First-principles data

At the LAK level, Rb3K3Cd6As4P2 (C2/m) (remark: doubtful: it includes the strain energy of another functional's geometry) shows an energy of mixing from RbKCd2P2 and RbKCd2As2 in the P-3m1 structure of 0.343 meV/atom.